Simulation summary

PdSiS₃ (C2/m, No. 12)
functional: a photodiode's simulation (drift-diffusion, with HSE06's gap and AMSET on r²SCAN's bands)
bandwidth (BW) as a photodiode: 9.53 GHz
bandwidth-efficiency product (BEP): 9.53 GHz
J_sat: 365.4 A/cm²
photodiode quantum efficiency (QE) at 355 nm: 100 %